Simulation summary

Formula	Space group	Case	Theory	Remark	Result
CH2CN(ads) → CHCN(ads) + H(ads) on Al-terminated RuAl(100)	-	-	harmonic transition-state theory on r2SCAN+rVV10//rev-vdW-DF2	the same calculation in rev-vdW-DF2 missed its lab check on barriers	log10 kf(200 °C) in s⁻¹ -0.5; log10 kf(300 °C) in s⁻¹ 2.1; log10 kf(400 °C) in s⁻¹ 3.9; log10 kb (s⁻¹ per site, unit coverages) at 300 °C 5.7
hydroxylated wurtzite ZnO(0001), with 5.6 bridging OH per nm²	-	reaction O-H* + ZnMe2 → O-ZnMe* + CH4 (first ligand exchange), 1.08 nm² cell	rev-vdW-DF2//r2SCAN+rVV10	not checked against measurements; the polar slab has an unscreened field	E_ads before reaction (negative = bound) -0.72 eV; reaction energy ΔE, separated reactants → separated products -1.19 eV; energy change from separated reactants to products still adsorbed on the surface -1.36 eV; energy of desorption of the gaseous product 0.17 eV
bare MgO(100)	-	surface Mg atom (bonded to 5 O, and to Cl of the adsorbate; level with the adsorbate-free surface's top heavy atom; one of 2 alike) beside intact adsorbed AlCl3, coverage 0.71 per nm²	HSE06 ΔSCF on r2SCAN+rVV10 geometries	its lab check passed, but had no case like this	ΔEB(Mg 2p3/2) relative to the substrate line 0.82 eV
GaAs	-	Y substituting for Ga, with 1 × 10²⁰ cm⁻³ of charge-neutral defects	PBEsol (partly with r2SCAN force constants) + T-matrix and Boltzmann transport	the same calculation in r2SCAN missed its lab check; from a small supercell, whose images affect the defect strongly	mode-averaged phonon-defect scattering rate at ν = 0.5 THz 0.26 ns⁻¹; mode-averaged phonon-defect scattering rate at ν = 1 THz 12 ns⁻¹; mode-averaged phonon-defect scattering rate at ν = 1.5 THz 100 ns⁻¹; mode-averaged phonon-defect scattering rate at ν = 2 THz 88 ns⁻¹; mode-averaged phonon-defect scattering rate at ν = 3 THz 48 ns⁻¹; mode-averaged phonon-defect scattering rate at ν = 4 THz 5.4 ns⁻¹
V_O defect in the interface region of a-HfO2 on a-InGaZnO4	-	2.6 Å into the amorphous InGaZnO4 from interface 2, total charge 0, reaction: the O vacancy + H2 → 2 H on its cations	r2SCAN + transition-state theory with a kT/h prefactor	one path at one site in one model; not checked against measurements	lg(kf/s⁻¹), ZPE-corrected, at 125 °C 8.0; lg(kf/s⁻¹), ZPE-corrected, at 400 °C 10.2; log10 kr (s⁻¹, ZPE-corrected, T = 125 °C) -0.1; log10 kr (s⁻¹, ZPE-corrected, T = 400 °C) 5.4
dissociation of adsorbed Al(CH3)3Cl into adsorbed Al(CH3)2Cl and CH3 on the Al-terminated Al3Ta(110) surface	-	-	harmonic transition-state theory on RPBE//rev-vdW-DF2	an earlier saddle may be higher	log10 kf(200 °C) in s⁻¹ 9.4; log10 kf(300 °C) in s⁻¹ 10.1; log10 kf(400 °C) in s⁻¹ 10.5; log10 kb (s⁻¹ per site, unit coverages) at 300 °C 6.7
Ni2Si	Pnma	interstitial Ni	RPBE + transition-state theory with r2SCAN vibrations	the same calculation in r2SCAN missed its lab check on diffusion in compounds	base-10 logarithm of the b-axis defect diffusivity in cm²/s at 300 °C -4.8
alpha-Ga2O3	R-3c	Na substituting for Ga, q = -2, w/o free-carrier scattering, directional avg.	PBEsol (partly with r2SCAN force constants) + T-matrix and Boltzmann transport	the same calculation in r2SCAN missed its lab check on dopants that give free carriers; the defect's scattering is probably a little low	critical defect density nc for a 10% loss of lattice thermal conductivity (LTC) at 300 K 1.5e+20 per cm³
gaseous Fe(CO)3(SMe2)	-	name: tricarbonyl(dimethyl sulfide)iron	r2SCAN-D4//ωB97X-D3(BJ)	a ground state's spin is unsure	relative electronic energy of the singlet (triplet = 0) 0.13 eV
SiBr4/β-Si3N4(0001) adsorption system with site densities of 6.0 per nm² for NH2 and 6.0 per nm² for NH	-	coverage 0.67 × 10¹⁴ cm⁻², molecular state	r2SCAN+rVV10	-	surface deformation energy 0.00 eV; E_def(adsorbate) 0.00 eV; interaction energy of the strained adsorbate and surface in the distortion/interaction analysis -0.43 eV; ΔEc,nl on adsorption (nonlocal dispersion term) -0.32 eV; change in vibrational zero-point energy (ZPE) due to adsorption 0.01 eV; maximum adsorbate vibrational wavenumber (harmonic approximation) 484 cm-1
aqueous speciation reaction [TaO(OH)3(H2O)2] + C2H4O2 = [Ta(C2H3O2)(OH)4(H2O)] + H2O	-	ligand, in any protonation state: acetate	LC-ωPBE-D3(BJ)/SMD//B3LYP-D4 with no outer waters	not checked against measurements, and ωB97M-V/SMD's mean absolute error on binding constants is 8.1 log units	log10(Keq) at T = 25 °C 5.2
gaseous InH(OEt)⁺	-	singlet, cation of: ethoxohydridoindium	ωB97X-D3(BJ)	-	centre-to-ligand In–H distance 1.642 angstrom; d(In–O) 1.887 angstrom; H–In–O valence angle 173 deg
(111) surface of copper carrying 1.1 H per nm² on the terrace	-	etch step *Cu + *H → CuH(g) (the Cu is an adatom, and takes H from the terrace), 0.88 nm² surface cell	r2SCAN+rVV10	-	copper-hydrogen distance in the transition-state geometry, for the bond that forms 1.98 angstrom; Cu–H separation at the saddle point (shortest of 3 bonds broken in the reaction) 1.78 angstrom; length of the longest of 3 scissile Cu-H bonds in the transition-state geometry 1.80 angstrom; minimum possible magnitude of the TS imaginary frequency 36 cm-1
the reaction cyclo[CH2CH2CH2CH2CH2CH]* → cyclo[CH2CH2CH2CH2CHCH]* + H* on Si-terminated TiSi(210) (axes b < c < a)	-	-	RPBE//rev-vdW-DF2	not checked against measurements	reaction energy for separately adsorbed reactants and products 0.17 eV
clean AlN(10-10) surface after uptake of 13.0 F atoms/nm²	-	0.93 nm² surface cell	HSE06//r2SCAN+rVV10	a rebuilt layer, which a real surface needn't reach; not fully relaxed	vacuum level shift relative to the unmodified surface, referenced to the electrostatic potential deep in the slab 2.04 eV
reaction 2 Ru(dmbd)(CO)3(g) + 3 SiHCl3(g) → Ru2Si3(s) + 6 C2H2(g) + 6 CO(g) + H2(g) + 9 HCl(g)	-	dmbd: 2,3-dimethylbutadiene	rev-vdW-DF2	this method missed its lab check, putting depositions too far uphill	ΔE_elec of reaction 24.78 eV; Gibbs free energy change at 200 °C for gaseous reactants and products each at 1 bar 11.33 eV; Gibbs free energy change at 300 °C for gaseous reactants and products each at 1 bar 8.89 eV; Gibbs free energy change at 400 °C for gaseous reactants and products each at 1 bar 6.45 eV
fluorinated rutile SnO2 (110) facet with 9.3 × 10¹⁴ F atoms/cm²	-	reaction Sn* + 4 F* + 2 CH4(g) → Sn vacancy + SnF2(CH3)2(g) + 2 HF(g) at a top Sn atom (originally bonded to 5 O and 1 F), 1.29 nm² surface cell	ωB97M-V//r2SCAN+rVV10	r2SCAN+rVV10 missed its lab check on which materials etch; sensitive to the slab's thickness	overall reaction energy per atom removed 6.86 eV
the gas-phase dissociation ZrF4(AsH3) → ZrF3(AsH3) + F	-	-	ωB97M-V//ωB97X-D3(BJ)	not checked against measurements	dissociation energy at 0 K 6.74 eV
elementary step cyclo[CH2CH2CHCHCH]* → CpH* + H* over Rh(111)	-	-	RPBE//rev-vdW-DF2	the saddle is mainly another motion than the bond's breaking	forward barrier Ea,fwd, referenced to the adsorbed reactant 0.37 eV
interstitial H near SiO2 on Si-strained Si0.75Ge0.25(110)	-	d = 5.2 Å from interface 2 into a-SiO2, bonding: 1 O (q = +1), 1 Si (q = -1)	HISS	one site in one model; one charge is only metastable; its depth differs with its charge; the same calculation in HSE06 missed its lab check	trap energy ET − EV for the +1/0 transition, with respect to the Si0.75Ge0.25 valence band 1.82 eV; trap energy ET − EV for the +1/-1 transition, with respect to the Si0.75Ge0.25 valence band 1.25 eV
bare Ru(0001)	-	reaction Et2S → C4H9S* + H* (by C-H scission; Et2S = diethyl sulfide), 1.01 nm² cell, gas at 10 Pa	transition-state theory on r2SCAN+rVV10	this method missed its lab check on sticking probabilities; assumes that the H is carried off	lg(r_net / s⁻¹) per site, competing pathways excluded, T = 150 °C 4.4; lg(r_net / s⁻¹) per site, competing pathways excluded, T = 250 °C 4.4; lg(r_net / s⁻¹) per site, competing pathways excluded, T = 350 °C 4.3; lg(r_net / s⁻¹) per site, competing pathways excluded, T = 450 °C 4.3
an isolated pair of neutral Na and Nb atoms	-	lowest electronic state found, head-on collision, by centre-of-mass energy	scalar-relativistic MP2	not checked against measurements; less sure, as one determinant describes the pair poorly	r_min(E = 1 eV) 2.150 angstrom; r_min(E = 3 eV) 1.881 angstrom; r_min(E = 10 eV) 1.536 angstrom
an interstitial O2 molecule in amorphous In-Ga-Zn oxide (In:Ga:Zn = 1:3:2)	-	at a site beside a void where it rests at charge 0 as a triplet O2 molecule, with O bonded to no metal, and O bonded to no metal	HISS	a learned potential made the glass; not checked against measurements, and a related check on crystals missed; one site in one model	U_eff 0.21 eV
OH-terminated amorphous SiO2 (4.1 OH nm⁻²)	-	reaction O-H* + Si(nPr)(OMe)3 → O-Si(nPr)(OMe)2* + MeOH (Si(nPr)(OMe)3 = trimethoxy(propyl)silane), 1.45 nm² supercell, gas pressure 10 Pa	transition-state theory on r2SCAN+rVV10	this method missed its lab check on sticking probabilities; one patch of a glass that a learned potential made; the slab has a lower form	lg(r_net / s⁻¹) per site, competing pathways excluded, T = 150 °C -4.2; lg(r_net / s⁻¹) per site, competing pathways excluded, T = 250 °C -4.2; lg(r_net / s⁻¹) per site, competing pathways excluded, T = 350 °C -4.2; lg(r_net / s⁻¹) per site, competing pathways excluded, T = 450 °C -4.2